{"compound": "reaction OH* → H* + O* on Al/Cu-terminated η2-CuAl(001) (axes b < c < a)", "method": "RPBE//rev-vdW-DF2", "forward barrier Ea,fwd, referenced to the adsorbed reactant [eV]": 1.04}
{"compound": "aqueous oxidation of the Si-H bond of an edge Si(OH)-H group on an H-capped ten-atom silicon cage modelling the Si(100) face, by H2O2 with NH3", "system": "multi-step oxidation pathway, 3 extra explicit waters, 1 mol L⁻¹ pre-associated etchant", "method": "LC-ωPBE-D3(BJ)/SMD//B3LYP-D4", "remark": "this method missed its lab check; the change with temperature is unreliable", "log10(k_Eyring/s⁻¹) per bond at 80 °C with 1 mol/L pre-associated etchant": -4.5}
{"compound": "the reaction Rh(hfac)(CO)2* → Rh(CO)2* + hfac* on Rh(111) precovered with 23.5 B per nm²", "system": "1.57 nm² cell, hfac: hexafluoroacetylacetonate", "method": "harmonic transition-state theory on optB88-vdW//rev-vdW-DF2", "remark": "the same calculation in rev-vdW-DF2 missed its lab check on clean surfaces' barriers; the layer has a lower arrangement that the search missed; the saddle has no imaginary mode on a rigid slab; the surface itself rearranges; the search may have missed a lower arrangement of the layer; DFT didn't follow the whole path; an earlier saddle may be higher; may be too fast, as any rise to the separated fragments isn't counted", "log10 of the reaction probability per incident gas molecule at 300 °C": 0.0}
{"compound": "baddeleyite-type hafnium oxide", "system": "Sn–Mg complex (Sn(Hf)–Mg(Hf)), in the q = -2 charge state", "method": "DFT (r2SCAN)", "O Bader charge (mean of 2 atoms, 3.5 Å from defect centre) [e]": -1.31, "net atomic charge from Bader analysis for one Hf atom 3.9 Å from the center of the defect [e]": 2.63, "net atomic charge from Bader analysis for one Hf atom 4.0 Å from the center of the defect [e]": 2.63}
{"compound": "Zn in place of one Ru atom 2.1 Å below the Al/Ru-terminated RuAl(110) surface", "method": "RPBE on rescaled rev-vdW-DF2 geometries", "remark": "the same calculation in rev-vdW-DF2 missed its lab check on pure metals", "substitution energy of Zn for Ru relative to bulk Zn and bulk Ru [eV]": 0.32, "E_segr from a like site at 4.2 Å depth to this site (negative if exothermic) [eV]": -0.26}
{"compound": "diamond cubic silicon", "system": "Li–Au complex (Li(i)–Au(Si)), charge +1, spin 3/2, about C3v symmetry, nucleus: Si with 4 Si at 2.35 to 2.36 Å, 5.86 Å from the atom with the most spin, mean of 3 alike", "method": "hybrid DFT (HSE06)", "remark": "the ground state is unsure", "Voronoi spin population of the atom [electrons]": 0.038, "local s-channel spin population (PAW-sphere projection) [electrons]": 0.002, "atomic p spin population ρp (PAW sphere) [electrons]": 0.016, "d-orbital spin population in the atom's PAW sphere [electrons]": 0.001}
{"compound": "amorphous Ga-Zn-O with Ga:Zn = 1:2", "system": "Zn atom (bonded to 4 O; 3.38 Å from the defect) at interstitial H (charge -1; as H on metal; nearest metals Zn at 1.7 Å, Ga at 1.8 Å, Ga at 2.7 Å, Zn at 2.8 Å and Zn at 3.0 Å)", "method": "DFT (r2SCAN)", "remark": "such values missed their lab check; a learned potential made the glass; usually not the lowest form at this charge; includes a lasting rearrangement of the glass", "electric quadrupole interaction constant C_Q(⁶⁷Zn) [MHz]": 14.9, "quadrupolar asymmetry": 0.80}
{"compound": "reaction of SiH(CH3)3 with CH3SH to form Si(CH3)3(SCH3) and H2 in the gas phase", "method": "PW6B95-D3(BJ)//ωB97X-D3(BJ)", "remark": "the same calculation in ωB97M-V missed its lab check on activation energies", "ΔH‡ (298 K, singlet path, vs. separated reactants) [kJ/mol]": 176.0}
{"compound": "Sn on B's site beside O on N's site in free-standing monolayer h-BN", "method": "r2SCAN+rVV10", "stable charge state at midgap Fermi level [e]": 0.00}
{"compound": "Ru substitution for Ni at the coincidence-lattice interface between NiAl(110) and O-terminated α-quartz SiO2(0001)", "system": "substituting at the Ni site of greatest compression, areal density one solute per 1.74 nm², 15:8 cell matching, rotation angle 30°, SiO2 in-plane strains of 2.9% and 0.8%", "method": "DFT (r2SCAN)", "remark": "not checked against measurements; an idealized interface, with no sites tried inside the SiO2; the partner has distorted", "solute segregation energy, referenced to a substitutional site in bulk NiAl (negative values favour segregation) [eV]": 0.02}
{"compound": "α-quartz silica", "system": "Hf–C complex (Hf(Si)–C(Si)), energetically preferred configuration in each charge state", "method": "hybrid DFT (HSE06)", "remark": "the supercell may bias an open shell's anisotropy; not checked against measurements", "lowest of the three principal elastic dipole components, charge +1, Fermi level pinned to the VBM (positive = lattice dilation) [eV]": 0.0, "P2 (principal elastic dipole components ordered P1 ≤ P2 ≤ P3, positive = expansive), q = +1, EF = E_VBM [eV]": 3.4, "largest eigenvalue of the defect force-dipole tensor at charge +1, with the Fermi level at the valence band edge (positive when the defect expands the lattice) [eV]": 5.5}
{"compound": "amorphous GeS2", "system": "reaction S-S + H2 → S-H + H-S of one molecule with one S-S bond, at one 2.06 Å bond picked for a low transition state, for a low product and as typical, with the attacked S bonded to 1 S and 1 Ge, and the leaving S to 1 S and 1 Ge at an angle of 101° to the bond", "method": "rev-vdW-DF2 on r2SCAN+rVV10 geometries", "remark": "barely checked against measurements; a learned potential made the glass; other bonds change too; probably about 0.2 eV too low, to judge by coupled cluster on molecules", "E(TS) − E(free molecule) − E(empty glass) [eV]": 1.90, "ETS − E(lowest state of the molecule beside the bond) [eV]": 1.99}